DFT results

Ba2SrZr3O9 (P3m1) / r²SCAN / directional harmonic mean hole mass ⟨1/m_h*⟩⁻¹: 1.242 m₀
rhombohedral ordered In0.25Al0.75As0.5Sb0.5 (R3m, No. 160) / LDA (remark: without LO-TO splitting) / highest optical phonon frequency at Γ: 368 cm-1
LiMnBr4 (I-4) / r²SCAN / Hill shear modulus: 3.39 GPa / Young's modulus (Voigt–Reuss–Hill average): 8.57 GPa / maximum phonon frequency at Γ (simulation cell): 339.2 cm-1 / maximum site-projected spin moment: 3.799 μB / Voigt-Reuss-Hill Poisson ratio ν_VRH: 0.265 / longitudinal acoustic velocity (polycrystalline average): 1.768 km s⁻¹
cubic ScPt7 (Fm-3m, No. 225) / MACE-MPA-0 (machine-learned potential) / longitudinal acoustic velocity (polycrystalline average): 4.037 km s⁻¹ / aggregate shear-wave velocity V_S: 1.853 km s⁻¹ / Debye characteristic temperature from elastic data: 247.0 K
monoclinic HgZn2Se3 (Cc, No. 9) / PBEsol / E_form: -0.51 eV/atom
hexagonal MnAl5 (P-62m, No. 189), +1.5% biaxial strain in the (0001) plane / vdW-DF3-opt1 / atomic volume: 14.5 A^3/atom
rhombohedral V3Mo2 (R-3m, No. 166), -2.25% uniaxial strain along [0001], other dimensions held / HSE06 / lowest ω_opt(Γ) (< 0 if imaginary): 215.0 cm-1
trigonal CaMn2P2 (P-3m1, No. 164) / HSE06 / magnetization M: 2.00 μB per atom
trigonal MoVS2Se2 (P3m1, No. 156) / HSE06+D3(BJ) / single-crystal elastic constant C44: 25.08 GPa / maximum site-projected spin moment: 1.064 μB / Voigt-Reuss-Hill Poisson ratio ν_VRH: 0.216
orthorhombic YRuIr (Imma, No. 74), +1.5% biaxial strain in the (001) plane / r²SCAN / lowest ω_opt(Γ) (< 0 if imaginary): 36.14 cm-1
BaCa (P63/mmc) / WC / E_form: 0.04 eV/atom
monoclinic SnSb2O6 (C2/c, No. 15) / HSE06 / calculated min. direct gap: 0.604 eV / directional harmonic mean hole mass ⟨1/m_h*⟩⁻¹: 1.156 m₀
monoclinic Al3W2Mo (P2/m, No. 10) / PBEsol / lowest ω_opt(Γ) (< 0 if imaginary): 58.98 cm-1
tetragonal TiRh2Ge2 (I4/mmm, No. 139), +2% biaxial strain in the (001) plane / HSE06 / calculated energy gap: 0.00 eV
cubic Cs2RbPF6 (Fm-3m, No. 225) / SOGGA / K_0: 35 GPa
Mg2CdSc6Zn3 (Cmmm) / r²SCAN / E_form: -0.29 eV/atom
trigonal Al3NPAs (P3m1, No. 156) / LDA (remark: doubtful: it includes the strain energy of another functional's geometry) / E_form: -0.66 eV/atom
monoclinic IrSbAs (P21/c, No. 14) / PBEsol / atomic volume: 19.6 A^3/atom
monoclinic K2CdBrCl3 (Cm, No. 8) / PBEsol / K_0: 19 GPa
HfNiP (P-6m2) / HSE06 / atomic volume: 14.3 A^3/atom
triclinic CaTlSbBr5Cl (P1, No. 1) / MVS / directional harmonic mean hole mass ⟨1/m_h*⟩⁻¹: 1.193 m₀
Mg6Cu2Pd (P-3m1) / LDA (remark: doubtful: it includes the strain energy of another functional's geometry) / E_form: -0.16 eV/atom
tetragonal HfPtNi2 (P4/mmm, No. 123) / HSE06 / atomic volume: 13.8 A^3/atom
monoclinic BaLaAuTe3 (P21/m, No. 11) / PBEsol / m_e*: 0.41 m₀
orthorhombic ordered Cd0.75Zn0.25Te (Amm2, No. 38), +3% uniaxial strain along [100] / bond-order (force field) / atomic volume: 32.6 A^3/atom
tetragonal YTiIr2 (P4/mmm, No. 123) / PBEsol+SOC / mean density of states in a window of roughly ±0.2 eV centred on E_F: 0.814 states/eV per atom
tetragonal Ta3Mo5 (P4/mmm, No. 123) / PBEsol (remark: without LO-TO splitting) / highest optical phonon frequency at Γ: 271 cm-1
orthorhombic Ni5Al (Cmmm, No. 65) / HSE06 / mean density of states in a window of roughly ±0.2 eV centred on E_F: 0.204 states/eV per atom / DOS spin polarization near E_F: 15.22 % / maximum site-projected spin moment: 0.815 μB
tetragonal CsPbI3 (I4/mcm, No. 140) / r²SCAN (remark: without LO-TO splitting) / highest optical phonon frequency at Γ: 115 cm-1
monoclinic Mg2CoZnCu2 (C2/m, No. 12) / HISS / atomic volume: 14.3 A^3/atom
trigonal ScCu2AlO4 (P-3m1, No. 164) / PBEsol / E_form: -2.20 eV/atom
orthorhombic Ca2PdSi (Amm2, No. 38) / LDA (VWN) / mean density of states in a window of roughly ±0.2 eV centred on E_F: 0.612 states/eV per atom / average Fermi velocity: 3.966 10⁵ m/s